With PBEsol ΔSCF on r²SCAN geometries, we obtain for a substitutional S impurity at the O site next to a substitutional Zn impurity at the Ga site in monoclinic Ga₂O₃ (charge +1, on the O site with 3 Ga at 1.84 to 1.94 Å and the Ga site with 6 O at 1.94 to 2.07 Å, atom: S with 1 O at 1.71 Å, 2 Ga at 2.24 to 2.38 Å and 1 Zn at 2.65 Å, part of the defect) (remark: such values missed their lab check, which had only other elements) a core-level S 2p binding-energy shift (relative to S on O's site at charge 0) of 2.35 eV.